First-principles data

Formula  Symmetry  Method  Theoretical density [g cm⁻³]  Decomposition energy (negative if stable) [meV per atom]  Energy of cohesion [eV/atom]  N(E_F) [per eV per atom]
Fe5Pd intermetallic  Cmmm  r2SCAN  8.52  29  4.59  0.58
La2GeS  R-3m  r2SCAN+rVV10  5.63  37  5.62  0.23